Compound, Symmetry, Functional, Result
Cr2SrO4, "Pnma, orthorhombic", r²SCAN, largest atomic moment 2.40 μB; magnetisation 0.00 T; lead of parallel spins over the best other order -13 meV per magnetic atom
Cr3N, C2221, r²SCAN, largest atomic moment 2.34 μB; magnetisation 0.00 T; size of the spin polarisation at Fermi level 0.00 %; lead of parallel spins over the best other order -254 meV per magnetic atom
MoAcO3, "Pnma, orthorhombic", r²SCAN+U, largest atomic moment 1.68 μB; magnetisation 0.00 T; lead of parallel spins over the best other order -116 meV per magnetic atom
TiLaSrO4, "I4mm, tetragonal", SCAN, largest atomic moment 0.53 μB; magnetisation 0.00 T; size of the spin polarisation at Fermi level 0.00 %; lead of parallel spins over the best other order -8 meV per magnetic atom
Cu3Ni5Mn2Gd2, "Cmc21, orthorhombic", r²SCAN, largest atomic moment 7.16 μB; magnetisation 0.40 T; size of the spin polarisation at Fermi level 35 %; lead of parallel spins over the best other order -91 meV per magnetic atom
Fe4MnNb3Sb4, "P-43m, cubic", r²SCAN, largest atomic moment 3.69 μB; magnetisation 0.00 T; lead of parallel spins over the best other order -7 meV per magnetic atom
MnFe3Co4, Im-3m, r²SCAN, largest atomic moment 3.30 μB; magnetisation 2.39 T; size of the spin polarisation at Fermi level 64 %; lead of parallel spins over the best other order 198 meV per magnetic atom
Cu2YO4, "I41/a, tetragonal", r²SCAN+U, largest atomic moment 0.64 μB
NbVO3F, Cc, r²SCAN+U, largest atomic moment 2.09 μB; magnetisation 0.00 T; lead of parallel spins over the best other order -1 meV per magnetic atom
CoFeMnNb, "F-43m, cubic", r²SCAN, largest atomic moment 3.31 μB; magnetisation 1.15 T; size of the spin polarisation at Fermi level 59 %; lead of parallel spins over the best other order 58 meV per magnetic atom
ZrCuNa2O4, "C2/m, monoclinic", r²SCAN+U, largest atomic moment 0.68 μB; magnetisation 0.00 T; lead of parallel spins over the best other order -1 meV per magnetic atom
WFeBaKO5F, "C2, monoclinic", r²SCAN+U, largest atomic moment 3.43 μB; magnetisation 0.00 T; lead of parallel spins over the best other order -5 meV per magnetic atom